Computed values

At the GGA-PBEsol level, MoW2TaN4 in P-3m1, #164 (-0.8% biaxial strain in the (0001) plane) shows a volume of 10.0 Å³ per atom.